{"formula": "ordered Zn0.5Cd0.5SnO3", "sg": "Cm", "xc": "DFT-PBE", "remark": "doubtful", "static ε_r": 14}
{"formula": "Be3ZnO4", "sg": "Amm2", "xc": "DFT-PBEsol", "static ε_r": 8}
{"formula": "Cs2LiGaH4F2", "sg": "C2/m", "xc": "DFT-r2SCAN", "static ε_r": 8}
{"formula": "ordered Hf0.5Zr0.5PI", "sg": "Pm", "xc": "r2SCAN+D3(BJ)-ATM", "static ε_r": 17}
{"formula": "AlBN2", "sg": "P-4m2", "xc": "DFT-PBE", "static ε_r": 11}
{"formula": "ordered Zn0.5Cd0.5Rh2O4", "sg": "F-43m", "xc": "DFT-PBEsol", "remark": "doubtful", "static ε_r": 13}
{"formula": "NaLi3PbO4", "sg": "P-1", "xc": "DFT-PBEsol", "static ε_r": 15}
{"formula": "ordered MgS0.5Te0.5", "sg": "P-6m2", "xc": "DFT-PBE", "remark": "doubtful", "static ε_r": 20}